Computed values

Calculations on ordered AlAs0.6Sb0.4 (Imm2) (+2% biaxial strain in the (001) plane) with r2SCAN yield a calculated bandgap energy of 1.08 eV.
With MACE-MPA-0 (machine-learned potential), we obtain for Mg2Hf3Cu (P4/mmm) a bulk modulus of 75 GPa.
With HSE06, we obtain for PtRh4Ti5 (P4/mmm) a density of electronic states g(E) within roughly 0.2 eV on either side of the Fermi level of 0.827 states/eV per atom.
Calculations on Pb2SnZnS4 (Pm) with PBEsol yield an average volume per atom of 27.0 Å^3/atom.
Calculations on D03 Mn3Ga with PBEsol (remark: not the ground state; without LO-TO splitting) yield a highest-frequency Γ mode without LO–TO splitting of 292 cm⁻¹.
Calculations on Mn2GaGe (Fm-3m) with HSE06 yield an average volume per atom of 17.2 Å^3/atom.
Calculations on ordered GaTe0.25S0.75 (P3m1) (-2.25% biaxial strain in the (0001) plane) with ωB97X yield a calculated bandgap energy of 4.82 eV.
With WC, we obtain for K2HgSiS3Se (Cm) (remark: doubtful) a hole effective mass (harmonic mean over directions) of 1.291 m₀.
With r2SCAN, we obtain for LaCd2SnGe (I4mm) an E_f of -0.41 eV per atom.
Calculations on CaIn2Se4 (I422) with PBEsol yield a min. optical phonon freq. at Γ (imag. as negative) of 34.05 cm⁻¹, an average ε_∞ of 8.182, a direction-averaged n(0) of 2.860 and a Δn (n_e − n_o) of 0.473.
Calculations on Zr2AlSiGe (Imm2) with PBEsol yield an average volume per atom of 17.3 Å^3/atom.
With PBEsol, we obtain for L12 titanium trialuminide (Pm-3m) (+1% biaxial strain in the (001) plane) an average volume per atom of 15.6 Å^3/atom.